Relaxed structures from a DFT study of these cases:
- an O vacancy with added H near the interface of SiO2 on the polar faces of 4H-SiC
- an O vacancy near the interface of SiO2 on the polar faces of 4H-SiC

They can include metastable forms and reference structures, such as a clean host or a free molecule. Learned potentials proposed many of the starting structures, and made any amorphous part.

A periodic cell (C91H9O62Si120, charge +2, net moment 1 μB), relaxed in r2SCAN:
282
Lattice="11.0972 0 0 -0.4268 11.089 0 -0.8096 0.6209 25.9901" pbc="T T T"
C 4.04 4.632 0.505
C 3.161 7.628 0.624
C 7.951 1.041 0.738
C 4.921 1.634 0.658
C 0.949 5.29 0.717
C 6.152 6.858 0.7
C 8.27 9.028 0.705
C 10.84 0.115 0.765
C 1.874 2.386 0.767
C 9.998 3.047 0.787
C 7.018 3.888 0.78
C 9.185 6.056 0.798
C 0.18 8.293 0.805
C 5.294 9.817 0.789
C 2.308 10.567 0.761
Si 3.614 2.902 1.244
Si 2.747 5.866 1.179
Si 5.72 5.132 1.298
Si 4.867 8.089 1.337
Si 1.893 8.83 1.348
Si 7.019 10.325 1.278
Si 1.447 0.665 1.385
Si 6.577 2.176 1.359
Si 0.584 3.573 1.398
Si 8.722 4.311 1.398
Si 7.837 7.337 1.362
Si 9.971 9.51 1.384
Si 4.022 11.048 1.37
Si 9.621 1.366 1.506
Si -0.232 6.609 1.454
C 2.743 5.847 3.136
C 6.592 2.156 3.246
C 3.614 2.904 3.174
C 5.723 5.113 3.203
C 7.876 7.319 3.24
C 4.876 8.073 3.223
C 1.903 8.81 3.238
C 7.032 10.315 3.202
C 1.464 0.676 3.267
C 9.597 1.395 3.341
C 0.611 3.615 3.274
C 8.73 4.361 3.271
C -0.226 6.575 3.296
C 9.997 9.526 3.267
C 4.032 11.04 3.25
Si 2.333 4.13 3.836
Si 4.446 6.345 3.838
Si 6.587 8.577 3.849
Si 6.166 0.438 3.876
Si 3.18 1.185 3.866
Si 0.205 1.901 3.935
Si 8.293 2.639 3.908
Si 5.303 3.393 3.857
Si 10.437 4.848 3.909
Si 7.431 5.597 3.871
Si 1.496 7.082 3.868
Si 9.576 7.815 3.904
Si 3.605 9.314 3.874
Si 0.618 10.036 3.888
Si 8.722 10.761 3.912
C 4.458 6.347 5.746
C 6.173 0.432 5.771
C 3.187 1.182 5.768
C 0.202 1.907 5.811
C 8.298 2.644 5.792
C 5.314 3.39 5.761
C 2.337 4.132 5.753
C 10.44 4.857 5.791
C 7.444 5.602 5.767
C 1.491 7.081 5.765
C 9.587 7.815 5.784
C 6.597 8.57 5.75
C 3.613 9.311 5.766
C 0.627 10.04 5.78
C 8.727 10.771 5.794
Si 1.489 0.678 6.414
Si 9.584 1.413 6.414
Si 6.588 2.155 6.408
Si 3.612 2.901 6.401
Si 0.634 3.634 6.41
Si 8.729 4.369 6.403
Si 5.736 5.113 6.39
Si 2.765 5.85 6.397
Si -0.22 6.584 6.398
Si 7.873 7.33 6.389
Si 4.889 8.074 6.383
Si 1.914 8.809 6.398
Si 10.017 9.545 6.404
Si 7.018 10.289 6.405
Si 4.041 11.035 6.4
C 1.493 0.686 8.303
C 9.586 1.421 8.297
C 6.589 2.156 8.303
C 3.616 2.901 8.301
C 0.634 3.638 8.302
C 8.736 4.371 8.288
C 5.744 5.116 8.285
C 2.768 5.853 8.294
C -0.216 6.59 8.284
C 7.879 7.337 8.275
C 4.894 8.079 8.277
C 1.919 8.813 8.286
C 10.022 9.554 8.28
C 7.019 10.295 8.292
C 4.043 11.035 8.295
Si 7.88 0.928 8.93
Si 1.916 2.416 8.944
Si 10.024 3.142 8.925
Si 7.027 3.881 8.912
Si 4.043 4.62 8.937
Si 1.066 5.357 8.928
Si 9.164 6.1 8.893
Si 6.168 6.848 8.904
Si 3.197 7.58 8.927
Si 0.21 8.322 8.899
Si 8.309 9.07 8.9
Si 5.315 9.8 8.934
Si 2.345 10.539 8.93
Si -0.647 11.282 8.911
Si 4.882 1.665 8.953
C 7.886 0.933 10.831
C 10.026 3.142 10.838
C 7.035 3.878 10.808
C 4.053 4.624 10.85
C 1.071 5.357 10.833
C 9.166 6.102 10.784
C 6.173 6.855 10.796
C 3.203 7.585 10.833
C 0.215 8.326 10.777
C 8.316 9.083 10.783
C 5.317 9.803 10.843
C 2.348 10.545 10.823
C -0.638 11.289 10.791
C 4.877 1.665 10.875
C 1.919 2.43 10.857
Si 1.492 0.692 11.428
Si 9.607 1.402 11.449
Si 8.739 4.38 11.395
Si 5.774 5.127 11.414
Si -0.215 6.605 11.376
Si 7.886 7.359 11.363
Si 1.914 8.822 11.429
Si 10.036 9.563 11.388
Si 7.027 10.297 11.449
Si 6.594 2.154 11.453
Si 3.616 2.918 11.53
Si 0.627 3.642 11.484
Si 2.78 5.864 11.472
Si 4.906 8.082 11.48
Si 4.037 11.016 11.517
C -0.224 6.606 13.239
C 7.912 7.373 13.22
C 1.499 0.701 13.284
C 6.576 2.134 13.337
C 8.721 4.25 13.309
C 5.81 5.127 13.301
C 1.902 8.826 13.302
C 10.053 9.555 13.253
C 7.03 10.299 13.339
C 9.63 1.362 13.364
C 0.601 3.64 13.447
C 2.792 5.88 13.378
C 4.925 8.077 13.422
C 3.618 2.944 13.507
C 4.033 10.993 13.471
Si 7.527 5.682 13.788
Si 9.625 7.84 13.836
Si 8.293 2.516 13.922
Si 10.417 4.941 13.856
Si 1.46 7.119 13.91
Si 0.639 10.065 13.902
Si 8.761 10.727 13.925
Si 6.181 0.43 14.025
Si 3.175 1.169 14.017
Si 0.229 1.867 14.009
Si 5.392 3.427 13.994
Si 4.536 6.336 13.959
Si 6.659 8.574 13.967
Si 2.287 4.213 14.082
Si 3.565 9.232 14.068
C 8.873 5.037 14.874
H 8.311 2.491 15.401
H 1.252 7.16 15.354
O 9.564 7.946 15.458
O 0.677 10.226 15.543
O 6.28 0.593 15.638
O 2.93 1.069 15.641
O 5.65 3.678 15.61
O 4.778 6.171 15.578
O 7.01 8.546 15.588
O 8.762 10.496 15.557
O 0.386 1.656 15.665
H 8.666 4.332 15.672
O 1.951 4.509 15.671
O 3.329 8.923 15.668
Si 8.509 8.989 16.14
Si 1.502 0.559 16.258
Si 5.183 4.927 16.553
H 10.133 1.615 16.986
Si 2.386 5.12 17.125
O 2.457 6.734 17.123
Si 3.088 8.237 17.143
Si 6.417 0.823 17.252
O 3.859 4.502 17.365
O 5.021 1.529 17.748
O 6.21 5.335 17.713
O 8.775 8.89 17.699
O 9.694 1.354 17.804
O 4.553 8.179 17.8
O 6.122 10.382 17.841
O 1.174 11.502 17.852
O 2.08 9.106 18.057
Si 8.278 1.979 18.265
O 8.437 3.632 18.33
O 1.49 4.549 18.339
O 8.885 6.348 18.554
Si 5.611 9.061 18.639
Si 8.4 7.866 18.898
Si 1.458 10.308 18.95
O 6.795 8.036 19.047
Si 4.573 2.218 19.152
O 2.997 2.551 19.215
Si 8.616 4.928 19.323
Si 5.84 5.073 19.317
O 5.423 3.527 19.483
Si 1.881 3.626 19.635
O 0.044 9.982 19.641
O 8.011 1.396 19.763
H 4.814 5.986 19.809
O 4.883 9.564 19.977
O 7.232 5.202 20.128
O 0.559 2.852 20.156
O 9.134 8.386 20.229
O 2.497 10.641 20.165
O 4.954 1.152 20.295
O 9.778 4.654 20.403
Si 4.049 10.749 20.665
Si 10.058 9.594 20.774
O 2.408 4.572 20.874
Si 8.599 1.07 21.226
Si -0.543 3.47 21.186
O 9.117 10.838 21.211
O 9.526 2.333 21.671
O 1.04 6.654 21.742
Si 1.594 5.178 22.144
O -0.246 9.003 22.065
O 7.32 0.882 22.224
O 4.477 10.644 22.227
O 0.315 4.176 22.401
Si 0.199 7.616 22.735
Si 5.588 11.485 23.068
O 9.963 6.778 23.193
O 2.455 5.407 23.511
O 5.2 1.53 23.855
O 1.152 7.899 24.027
O 8.798 4.465 24.115
O 4.152 3.697 24.25
O 9.743 2.037 24.318
O 5.028 6.001 24.298
O 3.938 8.215 24.274
O 6.69 8.216 24.298
O 2.367 10.126 24.338
O 8.693 10.377 24.339
O 6.127 10.615 24.314
O -0.017 11.244 24.338
O 2.599 1.606 24.384
Si 9.574 5.87 24.452
Si 3.643 5.159 24.588
Si 4.068 2.198 24.756
Si 5.306 7.513 24.812
Si 2.432 8.569 24.752
Si 7.304 9.662 24.832
Si 1.483 11.332 24.902
Si 9.615 11.63 24.881
Si 8.776 3.118 25.046
O 7.426 2.133 25.34
O -0.117 5.697 25.303
O 8.566 6.776 25.372
H 0.982 3.023 25.662
H 6.237 4.492 25.675
H -0.651 8.863 25.7
H 4.455 10.45 25.686

A periodic cell (C91H9O62Si120, charge +1), relaxed in r2SCAN:
282
Lattice="11.0972 0 0 -0.4268 11.089 0 -0.8096 0.6209 25.9901" pbc="T T T"
C 4.045 4.635 0.506
C 3.159 7.628 0.628
C 7.949 1.043 0.748
C 4.923 1.636 0.659
C 0.96 5.304 0.735
C 6.146 6.863 0.702
C 8.265 9.03 0.708
C 10.838 0.118 0.769
C 1.875 2.387 0.769
C 10.001 3.055 0.794
C 7.023 3.894 0.784
C 9.175 6.071 0.822
C 0.174 8.294 0.81
C 5.293 9.819 0.794
C 2.306 10.566 0.765
Si 3.616 2.902 1.24
Si 2.743 5.856 1.172
Si 5.726 5.132 1.293
Si 4.867 8.087 1.334
Si 1.887 8.823 1.345
Si 7.024 10.324 1.277
Si 1.448 0.667 1.383
Si 6.586 2.18 1.355
Si 0.594 3.583 1.39
Si 8.728 4.322 1.396
Si -0.234 6.59 1.441
Si 7.843 7.323 1.355
Si 9.972 9.505 1.38
Si 4.024 11.046 1.368
Si 9.623 1.37 1.502
C 2.746 5.85 3.138
C 6.59 2.161 3.248
C 3.615 2.907 3.175
C 5.724 5.117 3.204
C 7.871 7.324 3.243
C 4.875 8.076 3.225
C 1.901 8.811 3.239
C 7.029 10.319 3.204
C 1.463 0.677 3.268
C 9.597 1.398 3.342
C 0.612 3.617 3.274
C 8.73 4.364 3.276
C -0.226 6.578 3.299
C 9.995 9.529 3.268
C 4.031 11.043 3.251
Si 2.334 4.133 3.829
Si 4.447 6.346 3.831
Si 6.59 8.577 3.843
Si 6.168 0.44 3.868
Si 3.181 1.187 3.859
Si 0.205 1.904 3.928
Si 8.294 2.642 3.901
Si 5.306 3.395 3.85
Si 10.44 4.852 3.902
Si 7.434 5.601 3.863
Si 1.492 7.079 3.858
Si 9.578 7.811 3.893
Si 3.605 9.313 3.866
Si 0.617 10.034 3.88
Si 8.723 10.762 3.905
C 4.459 6.35 5.746
C 6.173 0.435 5.769
C 3.187 1.185 5.767
C 0.201 1.909 5.81
C 8.298 2.646 5.792
C 5.313 3.393 5.761
C 2.337 4.135 5.753
C 10.441 4.859 5.791
C 7.444 5.605 5.767
C 1.491 7.082 5.764
C 9.586 7.818 5.783
C 6.596 8.573 5.752
C 3.612 9.314 5.765
C 0.626 10.042 5.779
C 8.727 10.774 5.794
Si 1.487 0.681 6.405
Si 9.583 1.416 6.406
Si 6.587 2.158 6.399
Si 3.612 2.905 6.392
Si 0.633 3.637 6.402
Si 8.728 4.373 6.394
Si 5.736 5.117 6.381
Si 2.765 5.854 6.389
Si -0.22 6.588 6.388
Si 7.873 7.334 6.38
Si 4.889 8.078 6.375
Si 1.913 8.811 6.388
Si 10.015 9.547 6.394
Si 7.017 10.292 6.397
Si 4.04 11.038 6.391
C 1.493 0.688 8.3
C 9.587 1.423 8.295
C 6.589 2.158 8.302
C 3.616 2.903 8.299
C 0.634 3.64 8.299
C 8.736 4.373 8.286
C 5.745 5.119 8.284
C 2.769 5.855 8.293
C -0.216 6.593 8.282
C 7.879 7.34 8.274
C 4.894 8.081 8.276
C 1.918 8.815 8.283
C 10.022 9.557 8.278
C 7.019 10.297 8.291
C 4.044 11.037 8.293
Si 7.88 0.931 8.923
Si 4.882 1.667 8.944
Si 1.916 2.418 8.935
Si 10.023 3.144 8.917
Si 7.027 3.883 8.905
Si 4.044 4.622 8.929
Si 1.066 5.361 8.919
Si 9.164 6.103 8.884
Si 6.168 6.851 8.897
Si 3.196 7.583 8.919
Si 0.209 8.326 8.891
Si 8.309 9.072 8.893
Si 5.316 9.803 8.926
Si 2.345 10.541 8.92
Si -0.647 11.284 8.903
C 7.887 0.935 10.829
C 10.026 3.144 10.835
C 7.035 3.88 10.806
C 4.054 4.626 10.847
C 1.072 5.36 10.827
C 9.166 6.104 10.78
C 6.173 6.856 10.794
C 3.203 7.587 10.831
C 0.214 8.329 10.775
C 8.316 9.085 10.783
C 5.319 9.805 10.841
C 2.349 10.546 10.817
C -0.638 11.291 10.789
C 4.877 1.666 10.871
C 1.919 2.432 10.851
Si 1.494 0.692 11.418
Si 9.609 1.404 11.444
Si 6.594 2.156 11.446
Si 8.74 4.381 11.384
Si 5.774 5.128 11.408
Si -0.214 6.607 11.367
Si 7.886 7.36 11.355
Si 1.914 8.825 11.422
Si 10.036 9.566 11.384
Si 7.029 10.3 11.444
Si 3.615 2.919 11.521
Si 0.628 3.645 11.473
Si 2.78 5.866 11.463
Si 4.905 8.084 11.472
Si 4.037 11.017 11.508
C -0.224 6.608 13.234
C 7.912 7.373 13.217
C 1.503 0.701 13.272
C 6.575 2.134 13.333
C 8.721 4.252 13.304
C 5.811 5.127 13.299
C 1.9 8.829 13.3
C 10.051 9.558 13.256
C 7.033 10.301 13.343
C 9.632 1.366 13.366
C 0.603 3.645 13.434
C 2.793 5.882 13.374
C 4.924 8.077 13.419
C 3.617 2.944 13.503
C 4.034 10.992 13.464
Si 10.418 4.941 13.847
Si 7.528 5.679 13.783
Si 9.625 7.84 13.827
Si 8.292 2.52 13.919
Si 1.46 7.121 13.902
Si 0.641 10.071 13.9
Si 8.764 10.733 13.922
Si 6.177 0.432 14.019
Si 3.176 1.166 14.012
Si 0.24 1.873 14.002
Si 5.389 3.426 13.987
Si 4.536 6.336 13.953
Si 6.657 8.573 13.957
Si 2.286 4.214 14.073
Si 3.564 9.234 14.062
C 8.877 5.037 14.871
H 1.25 7.162 15.346
H 8.296 2.497 15.395
O 9.564 7.944 15.453
O 0.667 10.238 15.543
O 6.27 0.59 15.636
O 2.948 1.05 15.638
O 0.426 1.677 15.636
O 5.639 3.674 15.607
O 4.776 6.172 15.575
O 7.007 8.546 15.582
O 8.764 10.499 15.576
H 8.68 4.328 15.668
O 1.953 4.512 15.665
O 3.329 8.925 15.666
Si 8.502 8.97 16.136
Si 1.502 0.58 16.251
Si 5.177 4.925 16.547
H 9.567 0.744 16.933
Si 2.379 5.121 17.119
O 2.447 6.736 17.117
Si 3.08 8.237 17.137
Si 6.375 0.821 17.252
O 3.853 4.507 17.365
O 9.623 1.4 17.639
O 4.976 1.518 17.74
O 6.209 5.324 17.707
O 8.766 8.886 17.696
O 4.544 8.17 17.799
O 6.097 10.38 17.84
O 1.172 11.503 17.847
O 2.076 9.107 18.055
Si 8.242 1.974 18.255
O 1.483 4.556 18.334
O 8.452 3.615 18.36
O 8.871 6.344 18.564
Si 5.594 9.057 18.642
Si 8.39 7.863 18.904
Si 1.452 10.311 18.945
O 6.786 8.039 19.045
Si 4.548 2.212 19.149
O 2.976 2.553 19.22
Si 8.609 4.922 19.34
Si 5.83 5.061 19.309
O 5.415 3.514 19.466
Si 1.862 3.635 19.635
O 0.034 9.982 19.631
O 8.018 1.396 19.763
H 4.799 5.972 19.796
O 4.864 9.556 19.978
O 0.535 2.865 20.148
O 7.215 5.194 20.128
O 9.125 8.394 20.227
O 2.486 10.64 20.166
O 4.942 1.145 20.285
O 9.765 4.669 20.428
Si 4.038 10.746 20.673
Si 10.059 9.594 20.78
O 2.397 4.577 20.869
Si 8.596 1.071 21.232
Si -0.55 3.478 21.202
O 9.121 10.842 21.208
O 9.519 2.336 21.672
O 1.032 6.652 21.743
O -0.243 8.996 22.059
O 7.311 0.877 22.214
Si 1.595 5.182 22.154
O 4.477 10.645 22.227
O 0.322 4.169 22.406
Si 0.194 7.61 22.749
Si 5.585 11.489 23.078
O 9.962 6.778 23.204
O 2.467 5.414 23.504
O 5.193 1.542 23.841
O 1.155 7.899 24.027
O 8.806 4.468 24.114
O 4.143 3.699 24.245
O 9.748 2.044 24.32
O 5.028 6.005 24.297
O 3.932 8.214 24.274
O 6.674 8.233 24.288
O 2.359 10.125 24.337
O 8.687 10.388 24.337
O 6.128 10.628 24.321
O -0.02 11.249 24.34
O 2.602 1.601 24.383
Si 9.579 5.877 24.481
Si 3.646 5.162 24.599
Si 4.066 2.202 24.763
Si 5.303 7.517 24.82
Si 2.43 8.57 24.764
Si 7.303 9.665 24.842
Si 1.48 11.332 24.91
Si 9.613 11.637 24.89
Si 8.78 3.127 25.054
O 7.431 2.14 25.339
O -0.103 5.661 25.295
O 8.551 6.778 25.366
H 0.984 3.022 25.664
H 6.244 4.501 25.679
H -0.657 8.867 25.704
H 4.452 10.452 25.691

A periodic cell (C91H9O62Si120, charge -1), relaxed in r2SCAN:
282
Lattice="11.0972 0 0 -0.4268 11.089 0 -0.8096 0.6209 25.9901" pbc="T T T"
C 4.041 4.611 0.503
C 3.154 7.604 0.625
C 7.947 1.02 0.742
C 4.919 1.612 0.654
C 0.956 5.279 0.731
C 6.141 6.839 0.698
C 8.26 9.006 0.701
C 10.835 0.093 0.762
C 1.871 2.362 0.764
C 9.999 3.03 0.787
C 7.019 3.869 0.777
C 9.171 6.047 0.815
C 0.17 8.269 0.804
C 5.289 9.795 0.786
C 2.303 10.541 0.761
Si 3.612 2.877 1.241
Si 2.739 5.832 1.176
Si 5.722 5.107 1.294
Si 4.863 8.063 1.335
Si 1.882 8.798 1.347
Si 7.02 10.3 1.277
Si 1.445 0.642 1.383
Si 6.583 2.155 1.355
Si 0.591 3.558 1.39
Si 8.725 4.298 1.394
Si -0.238 6.565 1.44
Si 7.839 7.3 1.353
Si 9.969 9.48 1.379
Si 4.021 11.022 1.369
Si 9.619 1.346 1.5
C 2.742 5.824 3.131
C 6.586 2.134 3.24
C 3.611 2.881 3.168
C 5.719 5.092 3.197
C 7.867 7.299 3.235
C 4.87 8.052 3.219
C 1.897 8.786 3.234
C 7.025 10.293 3.196
C 4.026 11.017 3.245
C 1.459 0.651 3.262
C 9.593 1.371 3.334
C 0.609 3.591 3.267
C 8.727 4.338 3.266
C -0.23 6.553 3.292
C 9.991 9.503 3.26
Si 2.331 4.108 3.832
Si 4.441 6.321 3.834
Si 6.585 8.551 3.846
Si 6.163 0.413 3.87
Si 3.177 1.161 3.864
Si 0.202 1.878 3.93
Si 8.291 2.616 3.901
Si 5.302 3.37 3.853
Si 10.437 4.826 3.903
Si 7.43 5.576 3.864
Si 1.488 7.053 3.862
Si 9.573 7.785 3.896
Si 3.6 9.287 3.872
Si 0.612 10.008 3.886
Si 8.719 10.735 3.906
C 2.337 4.11 5.743
C 4.452 6.325 5.738
C 6.59 8.547 5.744
C 6.168 0.405 5.761
C 3.182 1.159 5.763
C 0.198 1.882 5.801
C 8.293 2.618 5.78
C 5.309 3.366 5.752
C 10.438 4.833 5.78
C 7.439 5.579 5.755
C 1.488 7.056 5.758
C 9.581 7.79 5.775
C 3.607 9.287 5.762
C 0.621 10.015 5.776
C 8.721 10.743 5.784
Si 1.482 0.655 6.414
Si 9.577 1.385 6.405
Si 6.583 2.128 6.399
Si 3.609 2.88 6.402
Si 0.633 3.612 6.402
Si 8.724 4.346 6.396
Si 5.73 5.094 6.383
Si 2.761 5.828 6.399
Si -0.223 6.561 6.394
Si 7.866 7.308 6.386
Si 4.884 8.051 6.385
Si 1.907 8.784 6.4
Si 10.009 9.517 6.405
Si 7.013 10.263 6.405
Si 4.035 11.011 6.4
C 1.487 0.662 8.297
C 9.581 1.388 8.275
C 6.582 2.124 8.281
C 3.612 2.878 8.296
C 0.638 3.616 8.278
C 8.732 4.346 8.268
C 5.735 5.097 8.265
C 2.764 5.829 8.292
C -0.218 6.566 8.27
C 7.871 7.314 8.262
C 4.89 8.052 8.276
C 1.912 8.787 8.284
C 10.015 9.525 8.277
C 7.015 10.267 8.288
C 4.038 11.009 8.29
Si 7.875 0.905 8.927
Si 1.909 2.395 8.949
Si 10.031 3.109 8.899
Si 7.009 3.855 8.889
Si 4.043 4.598 8.945
Si 1.058 5.333 8.934
Si 9.161 6.083 8.886
Si 6.167 6.82 8.915
Si 3.192 7.555 8.934
Si 0.202 8.293 8.909
Si 8.303 9.038 8.912
Si 5.311 9.774 8.938
Si 2.338 10.514 8.933
Si -0.654 11.254 8.912
Si 4.878 1.64 8.952
C 7.007 3.846 10.747
C 9.162 6.08 10.749
C 7.881 0.91 10.82
C 10.042 3.099 10.768
C 1.065 5.332 10.83
C 6.173 6.826 10.802
C 3.2 7.561 10.834
C 0.205 8.293 10.782
C 8.308 9.046 10.791
C 5.314 9.777 10.841
C 2.341 10.519 10.821
C -0.646 11.26 10.785
C 4.871 1.638 10.867
C 1.909 2.411 10.854
C 4.057 4.604 10.85
Si 8.732 4.325 11.307
Si 1.482 0.672 11.428
Si 9.606 1.394 11.442
Si 6.593 2.143 11.448
Si -0.233 6.562 11.412
Si 7.888 7.309 11.411
Si 1.903 8.793 11.434
Si 10.027 9.533 11.402
Si 3.608 2.897 11.527
Si 0.602 3.627 11.511
Si 5.793 5.096 11.452
Si 2.774 5.835 11.477
Si 4.909 8.051 11.489
Si 7.028 10.273 11.453
Si 4.033 10.993 11.515
C 8.722 4.25 13.08
C 1.49 0.679 13.282
C 6.583 2.134 13.33
C 5.849 5.104 13.327
C -0.232 6.556 13.264
C 7.902 7.32 13.262
C 1.896 8.801 13.305
C 10.037 9.536 13.259
C 7.026 10.283 13.339
C 9.618 1.376 13.351
C 2.796 5.856 13.376
C 4.927 8.053 13.429
C 3.606 2.922 13.489
C 0.563 3.642 13.458
C 4.035 10.977 13.465
Si 8.319 2.639 13.89
Si 4.565 6.292 13.948
Si 1.436 7.076 13.895
Si 9.613 7.778 13.871
Si 0.623 10.04 13.893
Si 8.757 10.745 13.909
Si 6.192 0.436 14.006
Si 3.169 1.154 13.998
Si 0.218 1.878 13.989
Si 5.387 3.422 13.977
Si 10.194 4.911 14.009
Si 7.728 5.544 13.972
Si 6.681 8.534 13.963
Si 2.252 4.191 14.057
Si 3.564 9.21 14.052
C 8.976 5.348 15.313
H 1.274 7.141 15.345
H 8.321 2.61 15.367
O 9.632 8.081 15.482
O 0.679 10.209 15.542
O 6.256 0.594 15.632
O 2.931 1.054 15.632
O 5.563 3.623 15.621
O 4.761 6.156 15.588
O 7.026 8.571 15.6
O 8.733 10.566 15.558
O 0.38 1.641 15.656
O 1.999 4.478 15.674
O 3.328 8.93 15.668
Si 8.516 9.051 16.13
Si 1.496 0.551 16.23
H 9.102 5.865 16.25
Si 5.183 4.905 16.54
H 10.116 1.648 16.94
Si 2.399 5.115 17.11
O 2.449 6.732 17.137
Si 3.08 8.232 17.122
Si 6.412 0.848 17.228
O 3.872 4.527 17.419
O 6.215 5.308 17.712
O 8.756 8.941 17.706
O 9.705 1.406 17.782
O 5.025 1.56 17.759
O 4.542 8.187 17.8
O 6.098 10.412 17.849
O 1.172 11.496 17.837
O 2.079 9.097 18.062
Si 8.279 1.996 18.248
O 1.489 4.556 18.331
O 8.417 3.636 18.413
O 8.876 6.385 18.592
Si 5.596 9.08 18.622
Si 8.384 7.908 18.89
Si 1.456 10.31 18.93
O 6.78 8.061 19.046
Si 4.565 2.236 19.158
O 2.981 2.548 19.229
Si 8.592 4.96 19.346
Si 5.821 5.084 19.304
O 5.4 3.544 19.534
Si 1.868 3.637 19.621
O 0.049 9.984 19.647
O 8.027 1.353 19.738
H 4.796 6.006 19.785
O 4.871 9.57 19.973
O 0.532 2.881 20.145
O 7.201 5.241 20.14
O 9.105 8.43 20.234
O 2.489 10.65 20.157
O 4.942 1.162 20.299
O 9.758 4.705 20.437
Si 4.04 10.757 20.657
Si 10.062 9.607 20.78
O 2.398 4.572 20.872
Si 8.599 1.076 21.212
Si -0.563 3.498 21.182
O 9.151 10.865 21.24
O 9.498 2.362 21.652
O 1.033 6.648 21.744
Si 1.591 5.173 22.147
O -0.251 8.988 22.065
O 7.316 0.878 22.206
O 4.473 10.646 22.22
O 0.313 4.17 22.402
Si 0.186 7.601 22.744
Si 5.589 11.482 23.062
O 9.958 6.761 23.2
O 2.46 5.403 23.505
O 5.201 1.529 23.845
O 1.143 7.883 24.03
O 8.806 4.444 24.109
O 4.126 3.676 24.239
O 9.746 2.019 24.311
O 5.023 5.98 24.294
O 3.923 8.185 24.27
O 6.664 8.213 24.284
O 2.357 10.1 24.335
O 8.686 10.362 24.334
O 6.13 10.61 24.3
O -0.02 11.226 24.336
O 2.604 1.572 24.377
Si 9.577 5.855 24.475
Si 3.637 5.141 24.598
Si 4.065 2.179 24.761
Si 5.296 7.493 24.819
Si 2.423 8.545 24.765
Si 7.297 9.645 24.836
Si 1.479 11.306 24.909
Si 9.611 11.613 24.886
Si 8.781 3.103 25.049
O 7.432 2.116 25.332
O -0.106 5.64 25.289
O 8.545 6.753 25.357
H 0.981 2.996 25.659
H 6.239 4.476 25.673
H -0.659 8.842 25.699
H 4.45 10.428 25.684
